1. vacuum-separated ZrO2 (001) slab containing 6 cation layers and constructed from the monoclinic structure (space group P21/c), with 2 adsorbed NH3 per face in a 27 Å² surface unit cell: one-shot HSE06 on r²SCAN+rVV10 orbitals and geometries (remark: not checked against measurements) surface energy (mean of both faces, relative to the crystal and free NH3 at 0 K) 0.49 J/m², energy relative to the bulk monoclinic (P21/c) phase and free NH3 at 0 K 137.4 meV per cation, energy change from the bare film (per NH3 taken up, negative if favorable) -0.824 eV
2. unsupported (011) nanosheet comprising 4 cationic layers of orthorhombic Pca21-HfO2, polar axis along c, 3 H2O adsorbed on each surface and 1 H⁺ transferred from the positive to the negative surface per 37 Å² cell: one-shot HSE06 on r²SCAN+rVV10 orbitals and geometries (remark: not checked against measurements) surface energy (mean of both faces, relative to the crystal and free H2O at 0 K) -0.08 J/m², energy relative to the bulk monoclinic (P21/c) phase and free H2O at 0 K 23.5 meV per cation, energy of the crystal that it was cut from relative to the bulk monoclinic (P21/c) phase 71.9 meV per cation, energy change from the bare film (per cell, taking up H2O, negative if favorable) -8.354 eV
3. vacuum-separated Hf0.5Zr0.5O2 (110) slab containing 4 cation layers and constructed from the monoclinic structure (space group P21/c), bare, with alternating planes of hafnium and zirconium: r²SCAN+rVV10 (remark: not checked against measurements) surface energy (mean of both faces) 1.73 J/m², energy relative to the bulk monoclinic (P21/c) phase 1029.0 meV per cation, energy of the crystal that it was cut from relative to the bulk monoclinic (P21/c) phase 0.4 meV per cation, magnitude of the difference between its faces' vacuum levels 0.02 eV